First-principles data

We ran r²SCAN on HfTa [Pm-3m, No. 221] (-2.25% biaxial strain in the (001) plane) and found that its min. optical phonon freq. at Γ (imag. as negative) is 140.3 cm⁻¹.